Simulation summary

| crystal | symmetry | system | functional | result |
|---|---|---|---|---|
| wurtzite GaN | P63mc | +4.5% shear strain between [1-100] and [11-20] | LAK | energy relative to the unstrained cell 9.492 meV/atom; shear stress 5.563 GPa |
| CaAs2O6 | P-31m | - | r2SCAN | volume 11.5 Å³/atom |